Simulation summary

Mg₃VRh₄ (R3̄m) was studied in RPA@r2SCAN, where its E_form equals -0.51 eV atom⁻¹.

ordered Cd₀.₁₂₅Hg₀.₃₇₅Zn₀.₅Se (P3m1) was studied in SevenNet-0 (machine-learned potential), where its E_form equals -0.49 eV atom⁻¹.

Li₃AgH₄Se₄ (P2) was studied in DFT-r2SCAN, where its E_form equals -0.57 eV atom⁻¹.

Within DFT (LDA), SrCaNI (R3̄m) is found to have an E_form of -1.50 eV atom⁻¹.

Within DFT-HSE06, Pb₄Si₇C (Pm) (remark: doubtful: it includes the strain energy of another functional's geometry) is found to have an E_form of 0.42 eV atom⁻¹.

Zn₅HgSiO₈ (Immm) was studied in r2SCAN+D3(BJ) (remark: doubtful: it includes the strain energy of another functional's geometry), where its E_form equals -1.61 eV atom⁻¹.

Within SevenNet-0 (machine-learned potential), BaGa₂PbO₆ (R3̄) is found to have an E_form of -1.78 eV atom⁻¹.

TaMoSi (Pnma) was studied in SCAN (remark: doubtful: it includes the strain energy of another functional's geometry), where its E_form equals -0.42 eV atom⁻¹.

Cu₃As₂O₈ (P1̄) was studied in DFT-PBEsol (remark: not the ground state), where its E_form equals -0.91 eV atom⁻¹. Experiment gives Cu3As2O8 (P21/c) a formation enthalpy of -1522.6 kJ/mol, or -1.2139 eV/atom (298 K).

CsHg (P1̄) was studied in DFT (LDA) (remark: doubtful: it includes the strain energy of another functional's geometry), where its E_form equals -0.21 eV atom⁻¹.

Within PET-OMat-S+D3(BJ) (machine-learned potential), CaGa₂SSe₃ (P1) is found to have an E_form of -1.01 eV atom⁻¹.

SrGeBr₆ (Fm3̄m) was studied in PBEsol+D3(BJ)-ATM, where its E_form equals -1.12 eV atom⁻¹.

Within DFT-HSE06, Mg₆MnAs₂ (P3) (remark: doubtful: it includes the strain energy of another functional's geometry) is found to have an E_form of -0.18 eV atom⁻¹.

ordered InP₀.₅As₀.₅ (Pm) was studied in DFT (LDA) (remark: doubtful: it includes the strain energy of another functional's geometry), where its E_form equals -0.20 eV atom⁻¹.

CuGa₃As₂Se₂ (P4̄m2) was studied in MACE-MPA-0 (machine-learned potential), where its E_form equals -0.41 eV atom⁻¹.

Within DFT-r2SCAN, SrMgPd₄Sn₂ (R3̄m) is found to have an E_form of -0.68 eV atom⁻¹.

Within DFT-r2SCAN, Ti₂Fe₂Ir₄CoNi₃Ga₄ (Fmm2) (remark: doubtful: it includes the strain energy of another functional's geometry) is found to have an E_form of -0.51 eV atom⁻¹.

Within r2SCAN+D3(BJ), Zr₂PtS₄Se₂ (Cm) is found to have an E_form of -1.30 eV atom⁻¹.

Within rVV10, ordered NiBr₀.₅Cl₁.₅ (P1) (ordered, space group P1, 36% unlike pairs) (remark: doubtful: it relaxed to a cell whose proportions differ from the given one's by over 8%) is found to have an E_form of -0.63 eV atom⁻¹.

LaNi₂In (Amm2) was studied in DFT-r2SCAN, where its E_form equals -0.35 eV atom⁻¹.

Mg₂Pd₂Ga₃ (C2/m) was studied in TM (remark: doubtful: it includes the strain energy of another functional's geometry), where its E_form equals -0.52 eV atom⁻¹.

MgSnSTe (Amm2) was studied in DFT-PBEsol, where its E_form equals -0.62 eV atom⁻¹.

PdGeF6 (R-3m) was studied in DFT-PBEsol, where its E_form equals -1.48 eV atom⁻¹.

PtSnMoSe₆ (P3m1) was studied in RPA@r2SCAN, where its E_form equals -0.38 eV atom⁻¹.